DFT results

formula  symmetry  system  functional  remark  formation energy [eV atom⁻¹]  measured
trigonal NiLiSSe  P3m1, #156  -  DFT-PBEsol  -  -0.6  -
CsK3Ag2SbBi  Pm  -  DFT-PBE  -  -0.4  -
monoclinic In₂AlP₂As  Cm, #8  -  PBE+D3(BJ)  doubtful: it includes the strain energy of another functional's geometry  -0.3  -
trigonal NbSSe  P3̄m1, #164  sheet, 1L  PET-MAD-S 1.6 (machine-learned potential)  doubtful: it includes the strain energy of another functional's geometry  -1.1  -
cubic Th₄AsP₃  Im3̄m, #229  -  DFT-r2SCAN  -  -1.3  -
trigonal Au-Cu-Sn compound AuCuSn₂  P3̄m1, #164  -  PET-MAD-S 1.6 (machine-learned potential)  -  -0.1  -
Ge3Sn3Si2  Cm  -  DFT-PBE  doubtful: it includes the strain energy of another functional's geometry  0.1  -
MnSi2  I4/mcm  -  DFT-r2SCAN  doubtful: it includes the strain energy of another functional's geometry  0.0  -
HfGeO4  Ima2  -  MACE-MPA-0+D3(BJ) (machine-learned potential)  -  -2.5  -
trigonal gold indium telluride (AuInTe₂)  P3m1, #156  -  DFT-PBE  -  -0.2  -
orthorhombic Ni₂GeSi  Pmc2₁, #26  -  PET-OMat-S (machine-learned potential)  -  -0.4  -
tetragonal Li-Sn compound Li₂Sn₅  P4/mbm, #127  -  RPBE  doubtful: it includes the strain energy of another functional's geometry  -0.1  -
rhombohedral lithium tantalum niobium oxide (Li₂TaNbO₆)  R3̄, #148  -  SevenNet-0 (machine-learned potential)  -  -2.6  -
orthorhombic Fe-W-Ni compound Fe₇WNi₂  Amm2, #38  -  DFT-PBEsol  -  0.0  -
cubic beryllium iron cobalt silicide (BeFeCoSi)  F4̄3m, #216  -  DFT-PBEsol  -  -0.6  -
CoN  F-43m  -  PET-OMat-S (machine-learned potential)  -  0.0  -
rhombohedral SiGe₇  R3, #146  -  DFT (LDA)  -  0.1  -
orthorhombic NbZrHfTiO₈  Pmmm, #47  -  DFT-PBE  doubtful: it includes the strain energy of another functional's geometry  -3.1  -
orthorhombic Zn₃SSe₂  Cmc2₁, #36  -  DFT-PBEsol  -  -0.7  -
NaLiTa2O6  R3  -  RPBE  doubtful: it relaxed to a cell whose proportions differ from the given one's by over 8%  -2.5  -
BN  F-43m  -  DFT-PBEsol  -  -1.4  formation enthalpy = -266.8 kJ/mol (cubic (c-BN), 298 K, fluorine combustion calorimetry)
Ga2AlPAs2  C2  -  DFT (LDA)  -  -0.4  -
orthorhombic Ti-Nb-Mo compound TiNbMo₂  Imm2, #44  -  DFT-r2SCAN  -  -0.1  -
orthorhombic Cu₂GeTe₃  Imm2, #44  -  SevenNet-0 (machine-learned potential)  -  -0.1  Cu2GeTe3 (phase not stated): formation enthalpy = -92 kJ/mol (298 K, EMF)